DFT-r2SCAN gives the neutral O vacancy (V_O) in NbO4Zr [C2/m] (remark: unsure) a change in net spin moment caused by a single vacancy of 0.00 μ_B.

DFT-r2SCAN gives the neutral Bi vacancy (V_Bi) in sodium bismuth sulfide [Fdd2] a change in net spin moment caused by a single vacancy of 1 μ_B.

DFT-r2SCAN gives the neutral Ba vacancy (V_Ba) in BaPtSb [P-6m2] a change in net spin moment caused by a single vacancy of 0.00 μ_B.

DFT-r2SCAN predicts that a neutral Zn vacancy in Sc3Ag2Zn2 [I4mm] has a change in net spin moment caused by a single vacancy of 0.00 μ_B.